First-principles data

When WMoS2Se2 (Pm) is calculated with MACE-MPA-0+D3(BJ) (machine-learned potential), the volume is 19 Å3/atom. We ran PBE+D4 on ordered CdS0.5Se0.5 (P3m1) (at 2 GPa) (remark: without LO-TO splitting) and found that its highest-frequency Γ mode without LO–TO splitting is 275 1/cm.